Task: estimate the PBE result for CsTlBa2I6 in R3.
Answer: ρ 4.03 g/cm^3, formation energy with respect to competing phases 19 meV atom⁻¹ and cohesive energy 2.97 eV atom⁻¹

Task: estimate the PBE result for karrooite (MgTi2O5).
Answer: ρ 3.57 g/cm^3, formation energy with respect to competing phases -8 meV atom⁻¹ and cohesive energy 6.46 eV atom⁻¹
When MgTi2O5 (Cmcm) is measured, the density is 3.58 g/cm³.

Task: estimate the r2SCAN+rVV10 result for LiBa2InS4 in I-4.
Answer: ρ 4.16 g/cm^3, formation energy with respect to competing phases 98 meV atom⁻¹ and cohesive energy 4.34 eV atom⁻¹

Q: What does PBE give for KScS2 in R-3m?
A: The ρ is 2.64 g/cm^3, the formation energy with respect to competing phases is -159 meV atom⁻¹ and the cohesive energy is 4.55 eV atom⁻¹.

Q: What does r2SCAN give for LaMoO3 in Pnma?
A: The ρ is 7.11 g/cm^3, the formation energy with respect to competing phases is 77 meV atom⁻¹ and the cohesive energy is 6.43 eV atom⁻¹.

Q: What does r2SCAN give for ThPa2Hf2P5 in P63/mmc?
A: The ρ is 9.51 g/cm^3, the formation energy with respect to competing phases is 57 meV atom⁻¹, the cohesive energy is 6.28 eV atom⁻¹ and the density of states at the Fermi energy is 0.86 per eV per atom.

Q: What does PBEsol give for LiAuO2 in C2/m?
A: The ρ is 8.75 g/cm^3.

Q: What does PBE give for MnAlSi in P4mm?
A: The ρ is 4.97 g/cm^3, the formation energy with respect to competing phases is 58 meV atom⁻¹, the cohesive energy is 4.32 eV atom⁻¹ and the density of states at the Fermi energy is 0.25 per eV per atom.